Calculated properties

orthorhombic gadolinium dioxycarbonate (Gd2O2(CO3)) [Cmcm] was studied in r²SCAN, where its mean Gd spin moment together with the spin it induces in its surroundings equals 7 μ_B.
Within r2SCAN+U, Bi2ZnCrO6 [Cm] is found to have a mean Cr spin moment together with the spin it induces in its surroundings of 2 μ_B.
monoclinic MnPtSbO6 [C2/c] was studied in r2SCAN+U, where its mean Mn spin moment together with the spin it induces in its surroundings equals 4 μ_B.
CoIrO4 [Cmmm] was studied in r²SCAN, where its mean Co spin moment together with the spin it induces in its surroundings equals 1.87 μ_B.
cubic Ba4CrSn3O12 [Im-3m] was studied in r2SCAN+U, where its mean Cr spin moment together with the spin it induces in its surroundings equals 2 μ_B.
ZrMnSb [Pnma] was studied in r²SCAN, where its mean Mn spin moment together with the spin it induces in its surroundings equals 3.24 μ_B.
Within r2SCAN+U, tetragonal EuPt2Si2 [I4/mmm] is found to have a mean Eu spin moment together with the spin it induces in its surroundings of 7.26 μ_B.
Within r2SCAN+U, orthorhombic Bi2NiO6 [Pnnm] is found to have a mean Ni spin moment together with the spin it induces in its surroundings of 2 μ_B.